First-principles data

formula  case  functional  remark  result
the gas-phase dissociation VO(OEt)3⁺ → VO(OEt)2⁺ + OEt  -  ωB97M-V//ωB97X-D3(BJ)  not checked against measurements; a structure keeps a stray imaginary mode  reaction energy for dissociation at 0 K 2.29 eV
rs-Zn0.67Mg0.33O with 8.33% Sc and 4.17% charge-compensating vacancies on the cation sites  zero external stress, random alloy modelled by one Zn26Mg16Sc4O48 SQS  r2SCAN meta-GGA  the same calculation in r2SCAN+rVV10 missed its lab check  total energy relative to the wurtzite structure -19.8 meV per formula unit
amorphous Ga-Zn-O with Ga:Zn = 1:5  O atom (bonded to 1 Ga and 3 Zn; 3.77 Å from the defect) at an O vacancy (charge 0; the missing O was bonded to 4 Zn; nearest metals Zn at 1.6 Å, Zn at 1.7 Å, Zn at 1.9 Å, Zn at 2.4 Å and Zn at 3.1 Å)  HSE06 on r2SCAN geometries  such values missed their lab check; a learned potential made the glass  C_Q(¹⁷O) -2.93 MHz
reaction Al(CH3)3* → Al(CH3)2* + CH3* on Rh(111) precovered with 1.3 hfac per nm²  1.57 nm² cell, hfac: hexafluoroacetylacetonate  harmonic transition-state theory on optB88-vdW//rev-vdW-DF2  the same calculation in rev-vdW-DF2 missed its lab check on clean surfaces' barriers; may be too fast, as any rise to the separated fragments isn't counted  log10 of the reactive sticking probability at 300 °C, assuming no blocking by the layer 0.0